harmonic transition-state theory on RPBE//rev-vdW-DF2 gives CH2NH* dissociation to CHNH* + H* at the (111) surface of copper a log10 of the forward rate constant in s⁻¹ at 200 °C of -0.9, a log10 of the forward rate constant in s⁻¹ at 300 °C of 1.3, a log10 of the forward rate constant in s⁻¹ at 400 °C of 2.9, a log10 of the reverse reaction rate per site in s⁻¹ at unit coverages and 300 °C of 7.4 and a log10 of the fraction of gas-phase collisions with the surface that lead to reaction at 300 °C of -13.7.
harmonic transition-state theory on optB88-vdW//rev-vdW-DF2 gives the reaction of adsorbed Al(N(CH3)2)2 with adsorbed NiCl2 to give adsorbed Al(N(CH3)2)2Cl and NiCl on the Al/Ni-terminated (110) surface of NiAl (remark: the same calculation in rev-vdW-DF2 missed its lab check on barriers; a lower minimum lies just before the saddle) a log10 of the forward rate constant in s⁻¹ at 200 °C, per site at unit coverages of 13.0, a log10 of the forward rate constant in s⁻¹ at 300 °C, per site at unit coverages of 13.1 and a log10 of the forward rate constant in s⁻¹ at 400 °C, per site at unit coverages of 13.1.
harmonic transition-state theory on RPBE//rev-vdW-DF2 gives the reaction (Cp)* → CHCHCHCHCH* on Si-terminated TaSi2(10-12) a log10 of the forward rate constant in s⁻¹ at 200 °C of 0.7, a log10 of the forward rate constant in s⁻¹ at 300 °C of 2.8, a log10 of the forward rate constant in s⁻¹ at 400 °C of 4.2 and a log10 of the reverse rate coefficient in s⁻¹ at 300 °C of 4.4.
harmonic transition-state theory on optB88-vdW//rev-vdW-DF2 predicts that the formation of NH* and H* from NH2* on the Mo/N-terminated β-Mo2N(001) slab (remark: the same calculation in rev-vdW-DF2 missed its lab check on barriers) has a log10 of the forward rate constant in s⁻¹ at 200 °C of 2.4, a log10 of the forward rate constant in s⁻¹ at 300 °C of 4.3, a log10 of the forward rate constant in s⁻¹ at 400 °C of 5.6 and a log10 of the reverse reaction rate per site in s⁻¹ at unit coverages and 300 °C of 0.6.
harmonic transition-state theory on r2SCAN+rVV10//rev-vdW-DF2 gives CH3N(CH2)CH2CHN(CH2)CH3* dissociation into CH3NCH2CHN(CH2)CH3* and CH2* on the Co/Si-terminated CoSi(100) surface (remark: the same calculation in rev-vdW-DF2 missed its lab check on barriers; the slab's lower magnetic state isn't used) a log10 of the forward rate constant in s⁻¹ at 200 °C of 1.6, a log10 of the forward rate constant in s⁻¹ at 300 °C of 3.7, a log10 of the forward rate constant in s⁻¹ at 400 °C of 5.2 and a log10 of the reverse reaction rate per site in s⁻¹ at unit coverages and 300 °C of 0.1.
harmonic transition-state theory on optB88-vdW//rev-vdW-DF2 gives the reaction cyclo[C(CH2CH3)CH2CH2CHCHCH]* → cyclo[C(CH2CH3)CH2CHCHCHCH]* + H* on Ru(10-15) (remark: the same calculation in rev-vdW-DF2 missed its lab check on barriers) a log10 of the forward rate constant in s⁻¹ at 200 °C of 10.6, a log10 of the forward rate constant in s⁻¹ at 300 °C of 11.0, a log10 of the forward rate constant in s⁻¹ at 400 °C of 11.3, a log10 of the reverse reaction rate per site in s⁻¹ at unit coverages and 300 °C of 7.1 and a log10 of the fraction of gas-phase collisions with the surface that lead to reaction at 300 °C of 0.0.
harmonic transition-state theory on rev-vdW-DF2 predicts that the reaction Mo((CH3)3CN)2* + O* → Mo(CH3C(CH2)(CH3)N)((CH3)3CN)* + OH* on Mo(321) (remark: this method missed its lab check on barriers) has a log10 of the forward rate constant in s⁻¹ at 200 °C, per site at unit coverages of 1.9, a log10 of the forward rate constant in s⁻¹ at 300 °C, per site at unit coverages of 3.8, a log10 of the forward rate constant in s⁻¹ at 400 °C, per site at unit coverages of 5.1 and a log10 of the reverse reaction rate per site in s⁻¹ at unit coverages and 300 °C of 1.4.
harmonic transition-state theory on optB88-vdW//rev-vdW-DF2 predicts that the reaction cyclo[CCHCHCHCHCH]* → CHCHCHCHCHC* on Ru/Si-terminated CsCl-type RuSi(110) (remark: the same calculation in rev-vdW-DF2 missed its lab check on barriers) has a log10 of the forward rate constant in s⁻¹ at 200 °C of -2.9, a log10 of the forward rate constant in s⁻¹ at 300 °C of -0.2, a log10 of the forward rate constant in s⁻¹ at 400 °C of 1.8 and a log10 of the reverse rate coefficient in s⁻¹ at 300 °C of 9.2.